Computed values

With r2SCAN-D4//PBE0-D3(BJ), we obtain for the gas-phase reaction TiCl3(NEt2) → TiCl2(NEt2) + Cl a bond dissociation enthalpy at 298 K of 430.5 kJ/mol.
Calculations on HCl-mediated Si–O bond scission in the SiO$_2$ model cluster SiF$_3$-OSi(OH)$_3$ in water (1 M pre-complexed etchant, +3 explicit H2O, associative route) with B3LYP-D4/C-PCM (remark: this method missed its lab check) yield a Gibbs energy rise at 25 °C (between the two points that set ωB97M-V's barrier) of 66.4 kJ/mol.
With PBE0-D3(BJ)//ωB97X-D3(BJ), we obtain for the gas-phase dissociative ionization e⁻ + GaMe2(NEt2) → GaMe2 + NEt2⁺ (rearranged) + 2 e⁻ (remark: not checked against measurements) a thermochemical threshold energy at 0 K of 8.39 eV.
With RPBE//rev-vdW-DF2, we obtain for the reaction Co(tmeda)Cl2* → CoCl2* + tmeda* on Al/Co-terminated CoAl(110) (tmeda: tetramethylethylenediamine) (remark: this method puts whole depositions too far uphill; may include the slab's own magnetism) a reaction energy (each species adsorbed separately) of 0.08 eV.
With PW6B95-D3(BJ)//ωB97X-D3(BJ), we obtain for the gas-phase reaction C6H5NH2 + Si(CH3)(OSiH3)3 → CH4 + Si(OSiH3)3(NHC6H5) (second reactant: a molecular model of a methyl; surface modeled: a low-k organosilicate) (remark: not checked against measurements) an activation enthalpy at 298 K (from separated reactants, singlet path) of 200.8 kJ/mol.
With GGA-PBEsol, we obtain for the Al adatom on Al/Cu-terminated C2/m CuAl(20-1) (ideal cut, cell with β = 125°) (remark: the same calculation in r2SCAN missed its lab check on pure metals' adatoms; another, rearranged cut of this plane is lower; this ideal face wouldn't be stable in equilibrium) a migration barrier (along [0-10]) of 0.64 eV and a migration barrier (across [0-10]) of 1.26 eV.
Calculations on an O atom (in C4H8O; bonded to C, and to Si of the surface) of reacted butanal (turned into C5H11O (with CH3 from the slab, on Si)) on amorphous SiO$_2$ with 4.1 Si-CH$_3$ groups/nm² (adsorbed at a surface density of 0.69 × 10¹⁴ per cm²) with PBEsol ΔSCF on r2SCAN+rVV10 geometries (remark: not checked against measurements; one small patch, and a learned potential made the glass; other products may be lower) yield a core-level O 1s binding-energy shift (relative to O bonded to C in gaseous butanal) of -1.49 eV.
Calculations on Pd on Si's site in zinc-blende SiGe [F-43m] (an ordered alloy, net spin 1 μB at charge +1 and 0 μB at charge 0) with r²SCAN (remark: the same atoms are lower as another defect; the spin is unsure; such energies were too low in their lab check) yield a vertical emission energy if radiative (electron capture at charge +1) of 0.52 eV, a vertical photoionization energy (electron release from charge 0) of 0.73 eV and a vertical photoionization energy (hole release from charge +1) of 0.25 eV.
Calculations on a surface Ti atom (bonded to 5 N, and to Si of the adsorbate; 0.1 Å below the adsorbate-free surface's top heavy atom) beside intact adsorbed Si2Cl6 on clean (100) surface of TiN (adsorbed at a surface density of 0.86 × 10¹⁴ per cm²) with RPBE ΔSCF on r2SCAN+rVV10 geometries (remark: its lab check passed, but had no case like this; partly dissociated, with a bond stretched by over 18%) yield a core-level Ti 2p3/2 binding-energy shift (relative to the substrate's own line) of -0.11 eV.
With r2SCAN+rVV10, we obtain for antipolar orthorhombic (Pbca) HfO2 with Y on 12.5% of the cation sites and F on 6.25% of the anion sites (stress-free, one quasi-random Hf28Y4O60F4 cell) a volume per cation site of 33.79 Å³.
With PBE0-D3(BJ)//ωB97X-D3(BJ), we obtain for the gas-phase dissociative electron attachment e⁻ + GaMe3(OH2) → GaMe2(OH2)⁻ (as loosely held pieces) + CH3 (remark: not checked against measurements) a thermochemical threshold energy at 0 K of 2.09 eV.
Calculations on the reaction Ni(hfac)* + Cl* + Hhfac(g) → Ni(hfac)2* + HCl(g) at a top Ni atom (originally bonded to 5 Cl) on (10$\bar{1}$4) NiCl$_2$ surface (cell area 1.44 nm²) with RPBE//r2SCAN+rVV10 (remark: not checked against measurements; crowded by its periodic images) yield a reaction energy of the ligand's uptake of 1.33 eV.